{"compound": "rutile-type chromium(IV) oxide", "method": "GGA-PBEsol", "density of states within about 0.2 eV of the Fermi level [states/eV per atom]": 0.269, "spin polarisation near the Fermi level [%]": 100, "largest spin moment on one atom [μB]": 1.993}
{"compound": "(100) HfNb2Si2 surface", "space_group": "P4/mbm", "system": "13.6 Å film", "method": "GGA-PBEsol", "density of states within about 0.2 eV of the Fermi level [states/eV per atom]": 0.635}
{"compound": "SrCa2Pd2", "space_group": "P4/mbm", "system": "(100) surface, 3.9 Å film", "method": "r2SCAN+SOC", "remark": "doubtful", "density of states within about 0.2 eV of the Fermi level [states/eV per atom]": 0.373}
{"compound": "(100) BaZn2AsSb surface", "space_group": "P4/nmm", "system": "4.8 Å film", "method": "r²SCAN", "density of states within about 0.2 eV of the Fermi level [states/eV per atom]": 0.316}
{"compound": "(11-20) Ni2In3 surface", "space_group": "P-3m1", "system": "6.5 Å film", "method": "r²SCAN", "density of states within about 0.2 eV of the Fermi level [states/eV per atom]": 0.508}
{"compound": "Ir2Rh", "space_group": "P-3m1", "system": "(0001) surface, 19.8 Å film", "method": "r2SCAN+SOC", "density of states within about 0.2 eV of the Fermi level [states/eV per atom]": 1.106}
{"compound": "(110) Ba3LaS4 surface", "space_group": "P2/c", "system": "11.1 Å film", "method": "r²SCAN", "density of states within about 0.2 eV of the Fermi level [states/eV per atom]": 0.313}
{"compound": "BaAg2AlSe4", "space_group": "I222", "system": "(001) surface, 12.0 Å film", "method": "GGA-PBEsol", "density of states within about 0.2 eV of the Fermi level [states/eV per atom]": 0.328}